formula, space group, functional, R(450 nm) [%], R(550 nm) [%], R(633 nm) [%], R(650 nm) [%]
TaPd6In, P4/mmm, r2SCAN, 62, 66, 60, 61
LaMgSi3, "Cmcm, no. 63", r2SCAN, 46, 49, 55, 57
LaZrTaIr2, "I-4m2, no. 119", r2SCAN, 43, 50, 52, 52
Mn3Al, "Pmmm, no. 47", r2SCAN, 51, 54, 57, 58
RhPdZnIn, "F-43m, no. 216", r2SCAN, 41, 52, 56, 55
Fe2RhPd3, "Cmmm, no. 65", r2SCAN, 64, 66, 66, 67
Ta2Nb2In, "C2/m, no. 12", r2SCAN, 53, 56, 58, 58
BaPt2Sn2, "P4/nmm, no. 129", r2SCAN, 44, 61, 67, 67
Hf3GeC2, "P6_3/mmc, no. 194", r2SCAN, 49, 54, 54, 54
LaAgSn, P-6m2, r2SCAN, 41, 49, 46, 47
Y2ZnSi2, "C2/m, no. 12", r2SCAN, 46, 46, 45, 45
Hf3RuGa3, Cmcm, r2SCAN, 44, 50, 55, 55
NiInGa4, "P2_1/m, no. 11", r2SCAN, 71, 73, 75, 76
NaAg4Br6, "Amm2, no. 38", r2SCAN+rVV10, 11, 8, 6, 5
LaZn2In2, "I4/mmm, no. 139", r2SCAN, 59, 57, 59, 59
CaMgRh, "Pnma, no. 62", r2SCAN, 56, 58, 60, 60
Zr4AuGa3, "Pmm2, no. 25", r2SCAN, 41, 42, 48, 49
VMnRu4Si2, "R-3m, no. 166", r2SCAN, 58, 56, 55, 55
La3Ag4Si2, "C2/m, no. 12", r2SCAN, 46, 47, 52, 53
ZrCu2, "I4/mmm, no. 139", r2SCAN, 49, 53, 59, 60
YMg5Ir, "Cmcm, no. 63", r2SCAN, 61, 62, 67, 67
Ta2NbS6, "C2/m, no. 12", r2SCAN+rVV10, 25, 47, 46, 47
DyAgGe, P-62m, r2SCAN, 47, 46, 47, 48
BaMgGa2Al, "I-4m2, no. 119", r2SCAN, 58, 54, 55, 55
Pt2AgIn, "Cmmm, no. 65", r2SCAN, 51, 56, 60, 60
Mg7Zn, I4/mmm, r2SCAN, 91, 91, 91, 91
La3OS2, P-3m1, r2SCAN, 19, 42, 68, 71
CoRhAs, "F-43m, no. 216", r2SCAN, 52, 59, 62, 62
Mg2TiRh4Sn, "P4/mmm, no. 123", r2SCAN, 51, 54, 50, 50
ZnGa4, P-421c, r2SCAN, 87, 87, 87, 87
Au8ZnAl2, "C2/m, no. 12", r2SCAN, 72, 73, 74, 74
La4SnBiTe2, "P2/m, no. 10", r2SCAN+rVV10, 34, 36, 34, 34